Within vdW-DF-C09, a neutral O interstitial in 1T-PtSe2 [P-3m1] (27-atom cell) is found to have a density of states within about 0.4 eV of the Fermi level of 0.215 states/eV per atom.
Within DFT (r2SCAN), Br replacing P in zinc-blende aluminum phosphide (dopant: Br, 3.7%) is found to have a lattice constant a of 5.490 Å, a mean distance from the doped site to its 4 nearest neighbours of 2.726 Å and a change in volume per atom of 0.607 %.
Within DFT (r2SCAN), the AgIn4 (001) surface [I4/m, No. 87] (7.3 Å thick layer) (remark: doubtful: the cell's symmetry or starting geometry may have kept it from a lower structure) is found to have a density of states within about 0.2 eV of the Fermi level of 0.460 states/eV per atom.
The (11-20) surface of Ca2Zn2SiGe [P-6m2] (4.2 Å film) was studied in DFT-PBEsol, where its density of states within about 0.2 eV of the Fermi level equals 0.253 states/eV per atom.
Within DFT-PBEsol, a (101)-oriented film of CoAu5 (~11 Å thick ({331} of the parent cubic lattice)) is found to have a calculated band gap of 0.00 eV.
Within SevenNet-l3i5 (machine-learned potential), Mg3Y3RhPd2 [P-62m] is found to have a lowest optical phonon at the zone centre (negative if imaginary) of 79.19 cm⁻¹.
Within DFT (r2SCAN), a neutral Al-on-Ga antisite (site 1 of 2) in InGaAl2N4 [P3m1] (48-atom cell) is found to have a calculated widest gap near the Fermi level of 1.454 eV and a calculated gap between filled and empty levels of 1.454 eV.
Within DSH, Y replacing La in Rb2AcLaSe4 [P2/m, No. 10] (substituted fraction x = 1/4) is found to have a calculated widest gap near the Fermi level of 3.927 eV and a calculated gap between filled and empty levels of 3.927 eV.
Ir replacing Co in Ta2Co [I4/mcm, No. 140] (substituted fraction x = 1/8) was studied in DFT (r2SCAN), where its density of states within about 0.4 eV of the Fermi level equals 0.862 states/eV per atom.
the Sc2CoSiGe (010) surface [C2/m, No. 12] (7.9 Å thick layer) was studied in hybrid DFT (HSE06) (remark: doubtful: it includes the strain energy of another functional's geometry), where its surface energy equals 2.11 J/m2.
Neutral La on the Mg site (next to 4 Ca and 4 La) in Ca3Mg4La [P4/mmm, No. 123] (pure-element reservoirs, 32-atom supercell) was studied in PET-OMAD-S (machine-learned potential), where its formation energy equals -0.13 eV.
AgBGeO4 [I-4, No. 82] was studied in DFT (r2SCAN), where its lattice constant a equals 4.878 Å, its lattice constant c equals 7.042 Å, its density equals 5.060 g/cm³, its mean distance to the nearest neighbour equals 1.643 Å and its shortest distance between two atoms equals 1.480 Å.